Computed values

We ran r²SCAN on Sr2MgZn4Si3 (P-4m2) and found that its zz component of the Sr electric-field-gradient tensor in its principal axis system is -3.13 ×10²¹ V/m², its strontium electric field gradient (EFG) asymmetry parameter is 0.96, its abs(CQ) for Sr is 23.0 MHz, its highest nuclear quadrupole resonance frequency of strontium is 3.54 MHz, its zz component of the Mg electric-field-gradient tensor in its principal axis system is -1.74 ×10²¹ V/m² and its magnesium electric field gradient (EFG) asymmetry parameter is 0.00.

When YCoGa (Pnma) is calculated with r²SCAN, the zz component of the Ga electric-field-gradient tensor in its principal axis system is 4.66 ×10²¹ V/m², the gallium electric field gradient (EFG) asymmetry parameter is 0.14, the abs(CQ) for Ga is 19.3 MHz and the highest nuclear quadrupole resonance frequency of gallium is 9.66 MHz.

When PbPt(SO4)2 (C2/m) is calculated with r²SCAN, the zz component of the Pb electric-field-gradient tensor in its principal axis system is -12.3 ×10²¹ V/m², the lead electric field gradient (EFG) asymmetry parameter is 0.75, the zz component of the S electric-field-gradient tensor in its principal axis system is -3.12 ×10²¹ V/m², the sulfur electric field gradient (EFG) asymmetry parameter is 0.49, the abs(CQ) for S is 5.23 MHz and the highest nuclear quadrupole resonance frequency of sulfur is 2.72 MHz.

We ran r2SCAN+U+rVV10 on C2H14F4N2O2V (P-1) and found that its zz component of the V electric-field-gradient tensor in its principal axis system is 3.52 ×10²¹ V/m², its vanadium electric field gradient (EFG) asymmetry parameter is 0.06, its abs(CQ) for V is 4.42 MHz and its highest nuclear quadrupole resonance frequency of vanadium is 0.947 MHz.

We ran r²SCAN on Ni15ZnGe4 (P4/mmm) and found that its zz component of the Zn electric-field-gradient tensor in its principal axis system is 0.35 ×10²¹ V/m², its zinc electric field gradient (EFG) asymmetry parameter is 0.00, its abs(CQ) for Zn is 1.04 MHz and its highest nuclear quadrupole resonance frequency of zinc is 0.311 MHz.

When NbV5Ru4 (P4/mmm) is calculated with r²SCAN, the zz component of the Nb electric-field-gradient tensor in its principal axis system is 6.36 ×10²¹ V/m², the niobium electric field gradient (EFG) asymmetry parameter is 0.00, the abs(CQ) for Nb is 49.2 MHz and the highest nuclear quadrupole resonance frequency of niobium is 8.20 MHz.

When Pb2NiNpO8 (Cmmm) is calculated with r2SCAN+U, the zz component of the Pb electric-field-gradient tensor in its principal axis system is 21.4 ×10²¹ V/m², the lead electric field gradient (EFG) asymmetry parameter is 0.66, the zz component of the Ni electric-field-gradient tensor in its principal axis system is 1.95 ×10²¹ V/m², the nickel electric field gradient (EFG) asymmetry parameter is 0.87, the abs(CQ) for Ni is 7.66 MHz and the highest nuclear quadrupole resonance frequency of nickel is 4.29 MHz.

We ran r2SCAN+rVV10 on K3NdBi2Se6 (C2/m) and found that its zz component of the Bi electric-field-gradient tensor in its principal axis system is -2.30 ×10²¹ V/m², its bismuth electric field gradient (EFG) asymmetry parameter is 0.01, its abs(CQ) for Bi is 23.4 MHz and its highest nuclear quadrupole resonance frequency of bismuth is 3.91 MHz.

When RhCuSn4 (I4/mcm) is calculated with r²SCAN, the zz component of the Sn electric-field-gradient tensor in its principal axis system is -5.15 ×10²¹ V/m² and the tin electric field gradient (EFG) asymmetry parameter is 0.79.

We ran r2SCAN+rVV10 on TlMgAlCl6 (P312) and found that its zz component of the Tl electric-field-gradient tensor in its principal axis system is -7.44 ×10²¹ V/m², its thallium electric field gradient (EFG) asymmetry parameter is 0.00, its zz component of the Mg electric-field-gradient tensor in its principal axis system is 0.23 ×10²¹ V/m², its magnesium electric field gradient (EFG) asymmetry parameter is 0.00, its abs(CQ) for Mg is 1.11 MHz and its highest nuclear quadrupole resonance frequency of magnesium is 0.333 MHz.

We ran r²SCAN on ScMg5Rh6 (Cmmm) and found that its zz component of the Sc electric-field-gradient tensor in its principal axis system is 0.02 ×10²¹ V/m².

When K2NaHoCl6 (P21/c) is calculated with r2SCAN+rVV10, the zz component of the K electric-field-gradient tensor in its principal axis system is -0.73 ×10²¹ V/m², the potassium electric field gradient (EFG) asymmetry parameter is 0.28, the abs(CQ) for K is 1.07 MHz, the highest nuclear quadrupole resonance frequency of potassium is 0.541 MHz, the zz component of the Na electric-field-gradient tensor in its principal axis system is -0.159 ×10²¹ V/m² and the sodium electric field gradient (EFG) asymmetry parameter is 0.97.

When Sr4Ag3Ge (Pmm2) is calculated with r²SCAN, the zz component of the Ge electric-field-gradient tensor in its principal axis system is -8.93 ×10²¹ V/m², the germanium electric field gradient (EFG) asymmetry parameter is 0.40, the abs(CQ) for Ge is 42.3 MHz and the highest nuclear quadrupole resonance frequency of germanium is 6.96 MHz.

When VNi2Pt2 (C2/c) is calculated with r²SCAN, the zz component of the V electric-field-gradient tensor in its principal axis system is -1.66 ×10²¹ V/m², the vanadium electric field gradient (EFG) asymmetry parameter is 0.45, the abs(CQ) for V is 2.09 MHz, the highest nuclear quadrupole resonance frequency of vanadium is 0.438 MHz, the zz component of the Ni electric-field-gradient tensor in its principal axis system is -2.83 ×10²¹ V/m² and the nickel electric field gradient (EFG) asymmetry parameter is 0.31.

We ran r²SCAN on Y3Zn2Si3 (Cmcm) and found that its zz component of the Zn electric-field-gradient tensor in its principal axis system is 1.21 ×10²¹ V/m², its zinc electric field gradient (EFG) asymmetry parameter is 0.68, its abs(CQ) for Zn is 3.56 MHz and its highest nuclear quadrupole resonance frequency of zinc is 0.992 MHz.

When Sc3Mg3PtAu2 (P-62m) is calculated with r²SCAN, the zz component of the Sc electric-field-gradient tensor in its principal axis system is 0.92 ×10²¹ V/m², the scandium electric field gradient (EFG) asymmetry parameter is 0.86, the abs(CQ) for Sc is 4.91 MHz, the highest nuclear quadrupole resonance frequency of scandium is 0.968 MHz, the zz component of the Mg electric-field-gradient tensor in its principal axis system is 0.83 ×10²¹ V/m² and the magnesium electric field gradient (EFG) asymmetry parameter is 0.16.